Simulation summary

Calculations on Sc2InAlGaN5 [Imm2] with DFT-PBEsol yield a mean bond length at the Ga site for 6-fold coordination of 2.159 Å.